O vacancy near the interface of HfO2/SiO2 on Si(001) (model 2), 4.6 Å into amorphous HfO2 from interface 3 (the second SiO2/HfO2 interface), site bonded to 3 Hf / HSE06 hybrid DFT (remark: one site in one model; one charge is only metastable; the glass itself may hold the carrier; not converged with the cell's size; this method missed its lab check) / trap energy ET − EV for the +1/0 transition, referenced to the Si valence band: 1.33 eV / (+1/0) charge transition level below the CBM of Si: -0.20 eV / Fermi level above the amorphous HfO2 VBM at which charge states +1 and 0 have equal formation energy: 4.41 eV / energy from the +1/0 transition level up to the amorphous HfO2 CBM: 1.15 eV / Fermi level above the amorphous SiO2 VBM at which charge states +1 and 0 have equal formation energy: 4.91 eV / energy from the +1/0 transition level up to the amorphous SiO2 CBM: 2.56 eV